At the DFT-PBEsol level, Co randomly substituted for Cu in copper in #225 (defect-to-lattice-site ratio 2.9:100, initial spin moments aligned parallel) (remark: a cell was relaxed with other moments than it ended with) shows a typical Co–Co nearest-neighbor distance of 3.92 Å, a typical distance d(Co–Cu) to the closest Cu atom of 2.48 Å and a typical Cu–Cu nearest-neighbor distance of 2.50 Å.